| Formula | Space group | System | experiment | Theory | Remark | Result |
|---|---|---|---|---|---|---|
| Cd₂S₃SeZn₂ | Pmm2 | - | - | MACE-MPA-0 (machine-learned potential) | - | ΔH_f -0.70 eV per atom |
| calcium zirconate (CaZrO₃) | Cmcm | - | - | AM05 | - | hole eff. mass (directional harmonic avg.) 1.015 m_0 |
| CaCl₆Li₂Pb | R3 | ε = +3% along [0001], all other strain components zero | - | DFT (PBEsol) | - | energy relative to the unstrained structure 1.671 meV atom⁻¹; σ (uniaxial, tension positive) 0.914 GPa |
| Ag₂GeSiTe₄ | Fmm2 | ε_[001] = -1%, uniaxial | - | HSE06 hybrid DFT | - | largest Te–ligand distance in the first coordination shell 2.919 Å |
| B₃N₄Sc | P4̄3m | P4̄3m-type ordering | - | B3PW91 | - | 50th-percentile optical transition energy 10.37 eV |
| C₂₄H₁₈N₆ | P1̄ | - | - | Hartree-Fock | - | calculated E_g 5.42 eV |
| iron diboride (FeB₂) | P6/mmm | in the AlB₂ lattice | - | PBEsol+SOC | - | net magnetization 0.91 μB per atom |
| beta-oxygen (O) | - | - | - | r2SCAN meta-GGA | - | net magnetization 1.00 μB per atom |
| Ge₂IrNi₄Pd | P4̄m2 | - | - | rev-vdW-DF2 | doubtful: it includes the strain energy of another functional's geometry | ΔH_f -0.20 eV per atom |
| Ga₂OTi₆ | Fm3̄m | - | - | SevenNet-0 (machine-learned potential) | - | lowest q = 0 optical phonon frequency ν_opt (minus sign if imaginary) 26.05 cm⁻¹ |
| Ba₃Ni₂O₁₂Sb₂Sr | P4̄m2 | - | - | r2SCAN meta-GGA | doubtful: a missing or small moment may come from starting with too little spin, or none | optical reflectivity at a wavelength of 589 nm 33.44 %; n(589 nm) 1.486; imaginary refractive index (589 nm) 1.658; n(193 nm) 1.888; imaginary refractive index (193 nm) 0.115 |
| Fe4ZnGa3 | R-3m | - | - | PBEsol+DMFT | - | maximum long-time d-shell magnetic moment in the paramagnetic phase 1.032 μB; largest instantaneous d-shell magnetic moment 1.928 μB; quasiparticle mass enhancement factor m*/m_b 2.169 |
| Co₇Ni₃ | C2/m | - | - | SevenNet-l3i5 (machine-learned potential) | - | ΔH_f -0.03 eV per atom |
| Ir₃Mg₄Pd₃Ta₂ | P4/mmm | - | - | HSE06 hybrid DFT | - | ΔH_f -0.61 eV per atom |
| Mo₃Pd₅ | Pmm2 | - | - | DFT (PBEsol) | - | average volume per atom 14.8 A^3/atom |
| Li6UO6 | R-3m | +3% biaxial strain in the (0001) plane | - | HSE06 hybrid DFT | doubtful | hole eff. mass (directional harmonic avg.) 2.552 m_0 |
| As₅BGa₂In₂ | Cm | ε_[100] = +2%, uniaxial | - | DFT (PBEsol) | - | average volume per atom 22.8 A^3/atom |
| Pb₇Se₄SnTe₄ | Pm | - | - | r²SCAN+rVV10 | doubtful | hole eff. mass (directional harmonic avg.) 0.108 m_0 |
| 33R-SiC | R3m | +2.4% biaxial strain in the (10-10) plane | unstrained SiC (33R, R3m): band gap 3.0 eV (4.2 K) | GFN1-xTB (tight binding) | - | calculated E_g 2.11 eV |
| CsCl-type InLa | Pm3̄m | in the MgLa lattice | - | r²SCAN+SOC | - | DOS within ~0.2 eV of E_F 0.471 states/eV per atom; avg. Fermi velocity v_F 4.116 10⁵ m/s |
| Cu₄Pt₃ | R3m | - | - | PET-OMat-S (machine-learned potential) | without LO-TO splitting | highest-frequency Γ mode without LO–TO splitting 248 cm⁻¹ |
| lithium hexachloroniobate (LiNbCl₆) | R3̄ | - | - | DFT (PBEsol) | - | ΔH_f -1.43 eV per atom |
| KSrBi | P4/nmm | - | - | PET-OMAD-S+D3(BJ) (machine-learned potential) | - | G_VRH 7.18 GPa; modulus of elasticity (Hill average) 18.68 GPa; C11 27.34 GPa; C12 3.93 GPa; C13 12.72 GPa; C33 31.41 GPa |
| Ag₄Sc₅Zn | P4/mmm | ε_[110] = -1.5%, uniaxial | - | PET-OMAD-S (machine-learned potential) | - | energy relative to the unstrained structure 1.202 meV atom⁻¹; σ (uniaxial, tension positive) -1.331 GPa |